MACE-MPA-0 (machine-learned potential) predicts that ordered Ge0.75Si0.25 (space group Cm) (strained +2.25% in shear between [001] and [010]) has an energy difference ΔE with respect to the unstrained lattice of 1.974 meV atom⁻¹ and a shear stress component of 1.248 GPa.
PBE predicts that zinc-blende InAs (uniaxial strain ε = +0.75% along [111]) has an energy difference ΔE with respect to the unstrained lattice of 0.395 meV atom⁻¹ and an axial stress under uniaxial loading (tensile positive) of 0.585 GPa.
PBE gives In3Al3As2Sb4 (space group Cm) (uniaxial strain ε = +2.25% along [001]) an energy difference ΔE with respect to the unstrained lattice of 3.146 meV atom⁻¹ and an axial stress under uniaxial loading (tensile positive) of 1.440 GPa.
PBE gives tetragonal K2SnBr6 (-1.2% (001) biaxial strain) an energy difference ΔE with respect to the unstrained lattice of 0.452 meV atom⁻¹ and an average in-plane stress (σ_xx + σ_yy)/2 (tensile > 0) of -0.148 GPa.